polar orthorhombic Hf0.5Zr0.5O2 (Pca2_1) (111) surface, polar axis c, with water at a chemical potential of -1.5 eV from a free molecule's energy at 0 K, lowest termination found, mean of both sides, with OH⁻ added on the polarization's positive face and H⁺ added on its negative one
functional: r2SCAN+rVV10
remark: this method missed its lab check
surface energy: 1.49 J/m²

monoclinic HfO2 (P21/c) (100) surface, bare, lowest termination found
functional: r2SCAN+rVV10
remark: not checked against measurements
surface energy: 2.20 J/m²

(110) surface of tetragonal (P42/nmc) ZrO2, indexed on the primitive cell, with water at a chemical potential of -1.0 eV from a free molecule's energy at 0 K, lowest termination found
functional: r2SCAN+rVV10
remark: this method missed its lab check
surface energy: 0.98 J/m²

the (-201) surface of θ (C2/m) Al2O3, bare, lowest termination found
functional: r2SCAN+rVV10
remark: not checked against measurements
surface energy: 1.63 J/m²